DFT results

At the r2SCAN+U level, InVBr2F in P4/mmm shows a largest spin moment within a sphere of 2.20 μB. According to r2SCAN, TiNiGa in P6_3/mmc has a largest spin moment within a sphere of 0.37 μB. According to r2SCAN+rVV10, FeCrTe4 in P2/m has a largest spin moment within a sphere of 3.06 μB. According to r2SCAN, Cs3KAg2F9 in P-3m1 has a largest spin moment within a sphere of 0.62 μB.